r²SCAN run on Nb3HfGe [I4/mmm, tetragonal] finished: volume = 18.3 Å³ per atom
r2SCAN+rVV10 run on Bi2C43O9 [R3, rhombohedral] finished: formation energy = -0.36 eV per atom
PBEsol run on Fe6Zr4Ge7 [Im-3m, cubic] finished: volume = 14.7 Å³ per atom
r2SCAN+U run on WVO4 [Cmmm, orthorhombic] finished: largest atomic moment = 1.55 μB, magnetisation = 0.53 T, lead of parallel spins over the best other order = 5 meV per magnetic atom
r2SCAN+U run on CoSrGe2O6 [C2/m, monoclinic] (remark: the magnetic order is undecided) finished: magnetic moment = 0.30 μB per atom
r²SCAN run on PtIrW [Pnma, orthorhombic] finished: formation energy = -0.30 eV per atom
PBE run on Hf3GeB5 [P-6m2, hexagonal] finished: volume = 11.5 Å³ per atom
PBE run on FeCuCl4 [P-42c, tetragonal] finished: volume = 27.2 Å³ per atom